First-principles data

Task: estimate the r2SCAN result for interstitial O atom in the vicinity of the a-HfO₂/a-In₃GaZn₂O₈ interface (2.8 Å from interface 1 in a-HfO₂, coordinated by 3 Hf and 1 O in the +2 charge state and by 3 Hf in the -2 charge state) (remark: one site in one model; a metastable level in HSE06; the glass itself may hold the carrier; the defect moves or rebonds away from this site; the same calculation in HSE06 missed its lab check).
Answer: 0/-1 trap level above the valence band edge of amorphous In₃GaZn₂O₈ 0.31 eV